Simulation summary

With WC, we obtain for CaInAlGe2 (P3m1) a near-Fermi-level density of states (DOS, window half-width ≈ 0.2 eV) of 0.128 states/eV per atom.

Calculations on ScTiSnN (P63mc) with WC yield a near-Fermi-level density of states (DOS, window half-width ≈ 0.2 eV) of 0.500 states/eV per atom.